DFT (LDA) predicts that tetragonal MgIrZn2 (100) in No. 139 (slab thickness = 3.8 Å) has a work function of 2.86 eV.
DFT-r2SCAN gives tetragonal Co2WSi2 (100) in No. 139 (slab thickness = 5.3 Å) a density of states within about 0.2 eV of the Fermi level of 0.780 states/eV per atom.
DFT-PBEsol gives the (100) surface of CaPdBi in Pnma (14.8 Å film) a density of states within about 0.2 eV of the Fermi level of 0.434 states/eV per atom.
r2SCAN+D3(BJ)-ATM gives Zn substituting for Li in LiSb3O8 in P21/c (1 in 4) a substitution energy of 1.79 eV.